Simulation summary

According to r2SCAN, a Zn atom (bonded to 4 O; 3.37 Å from the defect) at an O vacancy holding one H (charge +1; as H on metal; the missing O was bonded to 1 Ga and 2 Zn; nearest metals Zn at 1.9 Å, Zn at 2.1 Å, Ga at 2.1 Å, Zn at 2.8 Å and In at 3.3 Å) in amorphous InGaZnO4 (remark: not checked against measurements; a learned potential made the glass; includes a lasting rearrangement of the glass; without the cell's charged background, about 0.2 eV higher per unit of positive charge; with the core hole its sign may differ) has an initial-state Zn 1s binding-energy shift (relative to its element's mean in the defect-free film) of -0.16 eV and an initial-state Zn 1s binding-energy shift (relative to the same atom without the defect) of -0.17 eV.